DFT results

r2SCAN meta-GGA predicts that Al<sub>2</sub>GaRhSc<sub>3</sub>Si<sub>2</sub> in Amm2, orthorhombic has an interband ε2 (3 eV) of 17 and an interband ε2 (5 eV) of 9.6.

r2SCAN meta-GGA gives CuMg<sub>2</sub>Sr<sub>2</sub> in C2/c, monoclinic an interband ε2 (0.5 eV) of 84, an interband ε2 (0.75 eV) of 51, an interband ε2 (1 eV) of 32, an interband ε2 (1.25 eV) of 24, an interband ε2 (1.5 eV) of 15 and an interband ε2 (2 eV) of 9.1.

r2SCAN meta-GGA predicts that InAuPt<sub>2</sub>Mg<sub>2</sub>La<sub>3</sub> in Amm2, orthorhombic has an interband ε2 (3 eV) of 9.3 and an interband ε2 (5 eV) of 6.7.

r2SCAN meta-GGA gives Rh<sub>5</sub>BaP<sub>3</sub> in Cmcm, orthorhombic an interband ε2 (3 eV) of 14 and an interband ε2 (5 eV) of 5.9.

r2SCAN meta-GGA gives ZnTiZrHf in P4mm, tetragonal an interband ε2 (3 eV) of 17 and an interband ε2 (5 eV) of 9.2.

r2SCAN meta-GGA predicts that BaIn2Ge in Cmcm has an interband ε2 (0.5 eV) of 33, an interband ε2 (0.75 eV) of 28, an interband ε2 (1 eV) of 28, an interband ε2 (1.25 eV) of 24, an interband ε2 (1.5 eV) of 24 and an interband ε2 (2 eV) of 25.

r2SCAN meta-GGA predicts that Sn<sub>6</sub>Mg<sub>6</sub>Ba in Immm, orthorhombic has an interband ε2 (0.5 eV) of 80, an interband ε2 (0.75 eV) of 47, an interband ε2 (1 eV) of 31, an interband ε2 (1.25 eV) of 30, an interband ε2 (1.5 eV) of 30 and an interband ε2 (2 eV) of 32.

r2SCAN meta-GGA gives InAg<sub>2</sub>Ba<sub>2</sub> in P4/mbm, tetragonal an interband ε2 (0.5 eV) of 62, an interband ε2 (0.75 eV) of 29, an interband ε2 (1 eV) of 24, an interband ε2 (1.25 eV) of 16, an interband ε2 (1.5 eV) of 14 and an interband ε2 (2 eV) of 9.7.

r2SCAN meta-GGA gives Sn<sub>3</sub>Rh<sub>4</sub>Sc in I4/mmm, tetragonal an interband ε2 (3 eV) of 14 and an interband ε2 (5 eV) of 11.

r2SCAN meta-GGA predicts that AlTaMg<sub>2</sub>B<sub>8</sub> in P6/mmm, hexagonal has an interband ε2 (3 eV) of 6.4 and an interband ε2 (5 eV) of 7.6.

r2SCAN meta-GGA gives RhSi2 in Cmce an interband ε2 (3 eV) of 10 and an interband ε2 (5 eV) of 11.

r2SCAN meta-GGA predicts that MoNbZr in Imma, orthorhombic has an interband ε2 (0.5 eV) of 89, an interband ε2 (0.75 eV) of 56, an interband ε2 (1 eV) of 41, an interband ε2 (1.25 eV) of 38, an interband ε2 (1.5 eV) of 39 and an interband ε2 (2 eV) of 38.

r2SCAN meta-GGA gives YScGa6 in P4/mmm an interband ε2 (0.5 eV) of 52, an interband ε2 (0.75 eV) of 21, an interband ε2 (1 eV) of 18, an interband ε2 (1.25 eV) of 33, an interband ε2 (1.5 eV) of 43 and an interband ε2 (2 eV) of 35.

r2SCAN meta-GGA predicts that Fe<sub>2</sub>YSi<sub>2</sub> in I4/mmm, tetragonal has an interband ε2 (3 eV) of 12 and an interband ε2 (5 eV) of 7.5.

r2SCAN meta-GGA predicts that GaCuY in Pnma, orthorhombic has an interband ε2 (0.5 eV) of 44, an interband ε2 (0.75 eV) of 42, an interband ε2 (1 eV) of 32, an interband ε2 (1.25 eV) of 30, an interband ε2 (1.5 eV) of 22 and an interband ε2 (2 eV) of 12.

r2SCAN meta-GGA predicts that Ti2CuZn in Fm-3m has an interband ε2 (3 eV) of 11 and an interband ε2 (5 eV) of 10.

r2SCAN meta-GGA predicts that PdAu6In in P-6m2 has an interband ε2 (0.5 eV) of 57, an interband ε2 (0.75 eV) of 38, an interband ε2 (1 eV) of 28, an interband ε2 (1.25 eV) of 31, an interband ε2 (1.5 eV) of 22 and an interband ε2 (2 eV) of 12.

r2SCAN meta-GGA gives LaGa2Al in Ama2 an interband ε2 (3 eV) of 13 and an interband ε2 (5 eV) of 10.

r2SCAN meta-GGA predicts that PdNbSi in P2<sub>1</sub>/m, monoclinic has an interband ε2 (0.5 eV) of 67, an interband ε2 (0.75 eV) of 41, an interband ε2 (1 eV) of 30, an interband ε2 (1.25 eV) of 24, an interband ε2 (1.5 eV) of 23 and an interband ε2 (2 eV) of 24.

r2SCAN meta-GGA predicts that Zn<sub>5</sub>La<sub>2</sub>Si in Cmcm, orthorhombic has an interband ε2 (0.5 eV) of 74, an interband ε2 (0.75 eV) of 40, an interband ε2 (1 eV) of 29, an interband ε2 (1.25 eV) of 26, an interband ε2 (1.5 eV) of 25 and an interband ε2 (2 eV) of 23.

r2SCAN meta-GGA predicts that Sn<sub>2</sub>In<sub>8</sub>Au in C2/m, monoclinic has an interband ε2 (3 eV) of 7.0 and an interband ε2 (5 eV) of 1.8.

r2SCAN meta-GGA predicts that Sr2IrZn3Ga4 in P-4m2 has an interband ε2 (3 eV) of 10 and an interband ε2 (5 eV) of 6.1.

r2SCAN meta-GGA gives Pd<sub>2</sub>Rh<sub>2</sub>Ca<sub>3</sub>As<sub>4</sub> in P-3m1, trigonal an interband ε2 (0.5 eV) of 19, an interband ε2 (0.75 eV) of 33, an interband ε2 (1 eV) of 24, an interband ε2 (1.25 eV) of 10, an interband ε2 (1.5 eV) of 7.5 and an interband ε2 (2 eV) of 10.

r2SCAN+rVV10 predicts that Bi<sub>3</sub>PtTe in P2<sub>1</sub>/m, monoclinic has an interband ε2 (0.5 eV) of 56, an interband ε2 (0.75 eV) of 53, an interband ε2 (1 eV) of 46, an interband ε2 (1.25 eV) of 40, an interband ε2 (1.5 eV) of 37 and an interband ε2 (2 eV) of 29.

r2SCAN meta-GGA gives Y2Hf2Sn2N in I4/mmm an interband ε2 (0.5 eV) of 47, an interband ε2 (0.75 eV) of 37, an interband ε2 (1 eV) of 20, an interband ε2 (1.25 eV) of 16, an interband ε2 (1.5 eV) of 16 and an interband ε2 (2 eV) of 16.

r2SCAN meta-GGA gives τ-boride AlNi<sub>20</sub>B<sub>14</sub> an interband ε2 (3 eV) of 9.5 and an interband ε2 (5 eV) of 7.5.

r2SCAN meta-GGA gives Ta<sub>4</sub>BSe<sub>5</sub> in C2/m, monoclinic an interband ε2 (3 eV) of 9.3 and an interband ε2 (5 eV) of 11.

r2SCAN meta-GGA predicts that Pt<sub>3</sub>IrBa<sub>2</sub>Sb<sub>4</sub> in P-4m2, tetragonal has an interband ε2 (0.5 eV) of 33, an interband ε2 (0.75 eV) of 26, an interband ε2 (1 eV) of 24, an interband ε2 (1.25 eV) of 25, an interband ε2 (1.5 eV) of 20 and an interband ε2 (2 eV) of 12.

r2SCAN meta-GGA predicts that Ru<sub>2</sub>YSb<sub>2</sub> in I4/mmm, tetragonal has an interband ε2 (3 eV) of 10 and an interband ε2 (5 eV) of 7.6.

r2SCAN meta-GGA gives Rh<sub>4</sub>Sc<sub>5</sub>La in P4/mmm, tetragonal an interband ε2 (0.5 eV) of 111, an interband ε2 (0.75 eV) of 70, an interband ε2 (1 eV) of 34, an interband ε2 (1.25 eV) of 25, an interband ε2 (1.5 eV) of 19 and an interband ε2 (2 eV) of 14.

r2SCAN meta-GGA gives Ni<sub>6</sub>Ca<sub>3</sub>SiB<sub>2</sub> in R-3m, rhombohedral an interband ε2 (3 eV) of 7.7 and an interband ε2 (5 eV) of 6.6.

r2SCAN meta-GGA gives MgTiPtZn in F-43m an interband ε2 (3 eV) of 8.4 and an interband ε2 (5 eV) of 19.